Calculated properties

HSE06 ΔSCF on r²SCAN geometries predicts that a Ga atom (with a share of the trapped electrons; neighbours O at 1.90, 1.90 and 1.92 Å; nearest metal Ga at 2.46 Å; 3.9 Å from the defect) at an O vacancy holding one H (charge -1; as H on metal; the missing O was bonded to 2 Ga and 1 Zn; nearest metals Ga at 1.6 Å, Zn at 1.8 Å, Ga at 3.1 Å, Zn at 3.4 Å and Ga at 3.5 Å) in amorphous gallium-zinc oxide (2:1 Ga:Zn) (remark: not checked against measurements; a learned potential made the glass; metals trap two of the electrons; without the cell's charged background, about 0.2 eV higher per unit of positive charge) has a Ga 2p core-level binding energy shift relative to the Ga average in the defect-free film of -0.64 eV.
DFT (r2SCAN) gives F_i in a-HfO2/a-SiO2 between (001)-oriented TiN electrodes with an O excess of 1.7 nm⁻² (2.0 Å from the electrode's outer plane at interface 2 (with the amorphous SiO2), 8.6×10¹³ per cm²) (remark: one site in one model) a Bader electrons gained by the electrode from the defect of -0.54, a nearest-neighbour distance of the F atom (F–Ti) of 1.800 Å and a Bader charge of the F atom of -0.66 e.
ωB97M-V//ωB97X-D3(BJ) gives gaseous WOCl4(py) (name: tetrachlorooxo(pyridine)tungsten) (remark: not checked against measurements) a first vertical ionization energy of 10.25 eV, an IE_ad of 9.40 eV, a VEA of 3.13 eV and a vertical detachment energy (VDE) of the anion of 3.63 eV.
rev-vdW-DF2 predicts that interstitial fluorine just below the Ni/Si-terminated (010) surface of NiSi (with b < a < c, 5.2 F/nm² adsorbed layer (3 per cell), its most weakly bound atom at the lowest-energy site at depths up to 2.15 Å, the rest of the layer staying on the surface) (remark: a host atom moved far off its site; metastable, as a structure with a displaced host atom lies lower) has a maximum host-atom displacement induced by all F atoms in the cell of 1.45 Å and a host-lattice strain energy per cell due to all F atoms of 2.00 eV.
r²SCAN+rVV10 predicts that a single Ru adatom at a B step (with a triangular microfacet) of Ru(0001), with W in every third edge site (remark: this method missed its lab check on barriers; the slab's magnetism may be an artefact; the added element's arrangement is assumed) has an upper-terrace diffusion barrier (hopping) of 0.562 eV and an Ehrlich–Schwöbel barrier via atomic exchange (saddle-point energy at the step minus that on the terrace) of 0.230 eV.
LAK ΔSCF on r²SCAN geometries predicts that an added O atom (bonded to 1 Al at 1.70 Å and 1 Ti at 1.75 Å with an angle of 119°; 1.7 Å into the amorphous Al2O3 from the electrode's outer plane) at interstitial O (1.7 Å into the amorphous Al2O3 from the electrode's outer plane) in a stack of amorphous Al2O3 film with TiN(001) top and bottom electrodes and 5.2 × 10¹⁴ cm⁻² of extra oxygen (remark: atoms' shifts narrowly missed their lab check; one small model of the interface; the stack has a lower, rebuilt form; includes a wider rearrangement of the stack; atoms move off their sites; the shift's zero is unsure by a few tenths of an eV) has an E_B(O 1s) − ⟨E_B⟩(O 1s in defect-free amorphous Al2O3, 3–5.5 Å from the metal) of -1.07 eV.
DFT (r2SCAN) gives an O atom (bonded to 2 Ga and 1 Zn; 3.02 Å from the defect) at an O vacancy (charge 0; the missing O was bonded to 2 Ga and 1 Zn; nearest metals Ga at 1.6 Å, Ga at 1.8 Å, Zn at 2.5 Å, Zn at 3.0 Å and Zn at 3.4 Å) in amorphous gallium-zinc oxide (1:5 Ga:Zn) (remark: not checked against measurements; a learned potential made the glass; with the core hole its sign may differ) an initial-state O 1s core-level shift (CLS) from the mean O binding energy in the defect-free film of -0.42 eV and an initial-state O 1s core-level binding energy shift relative to the same atom in the defect-free structure of -0.24 eV.
r²SCAN+rVV10 predicts that polar orthorhombic (space group No. 29) HfO2 co-substituted with Y (12.5% of cation sites) and Ge (6.25% of cation sites) plus compensating O-site vacancies (3.12% of O sites) (zero stress, single Hf26Y4Ge2O62 SQS, single domain, axis 1 ∥ long axis, axis 3 ∥ P (fluorite reference)) (remark: not checked against measurements) has a piezoelectric charge coefficient (d31) of -1.2 pm/V, a piezoelectric charge coefficient (d32) of -1.5 pm/V, a piezoelectric charge coefficient (d15) of 1.6 pm/V and a piezoelectric charge coefficient (d24) of 10.9 pm/V.
HSE06//r²SCAN+rVV10 predicts that an initially bare α-Al2O3(1-102) slab carrying 6.6 adsorbed HBr per nm² (1.22 nm² supercell) (remark: a rebuilt layer, which a real surface needn't reach) has a ΔV_vac relative to the unmodified surface, referenced to the bulk-like potential in the slab interior of 1.95 eV.
DFT (r2SCAN) gives an In atom (bonded to 5 O at 2.08 to 2.27 Å) in amorphous InGaZnO_x (In/Ga/Zn molar ratio 4/1/1) (quenched structure 5, no defects) (remark: such values missed their lab check, which had only other elements; a learned potential made the glass) a quadrupole coupling constant C_Q of ¹¹⁵In of -238 MHz and an electric field gradient asymmetry parameter of 0.65.
RPBE on r²SCAN geometries predicts that Mn migration by the vacancy mechanism in VN [P-6m2] (on V's site, paired with a vacancy of V) (remark: not checked against measurements) has a solute–vacancy binding energy (positive = attractive) of 0.08 eV.
RPBE//rev-vdW-DF2 gives SiHI2* on iPr-amd-precovered Si-terminated CoSi2(111) (1.3 iPr-amd per nm²) (1.49 nm² cell, iPr-amd: N,N'-diisopropylacetamidinate) (remark: the same calculation in rev-vdW-DF2 missed its lab check on clean surfaces; an adsorbed state may be short-lived; the clean surface's cell may differ in width) a ΔE_ads relative to the clean surface (positive = weaker adsorption) of 1.06 eV.